DFT (PBEsol) run on scandium monotelluride (P63/mmc), Se dopant on a Te site (site 2 of 2), 1 in 16 finished: DOS within ~0.4 eV of E_F = 0.643 states/eV per atom